DFT results

compound	system	theory	remark	(0/-1) charge transition level above the VBM of 4H-SiC [eV]	depth of the 0/-1 charge transition level below the conduction band edge of 4H-SiC [eV]	thermodynamic charge-state transition energy (0/-1) measured from the valence band top of amorphous SiO$_{2}$ [eV]	separation between the amorphous SiO$_{2}$ conduction-band edge and the 0/-1 trap level, E$_{C}$ − E$_{t}$ [eV]
C at an interstitial site near the interface of nitrided SiO$_{2}$ on 4H-SiC(11$\bar{2}$0)	2.3 Å into the 4H-SiC from interface 2, bonded to 1 C + 1 N + 1 Si at charge +2, bonded to 4 Si at charge -1	DFT-HSE06	one site in one model; the defect moves or rebonds away from this site; its depth differs with its charge; this method missed its lab check	3.05	0.08	5.65	1.83